First-principles data

Within BEEF-vdW, MnFeCo2Ni8 [Fmm2] is found to have a calculated band gap of 0.0 eV.
Ti2Hf2CN3 [Imm2] (on the lattice of Ti2Nb2CN3) was studied in HSE12+SOC, where its calculated band gap equals 0.0 eV.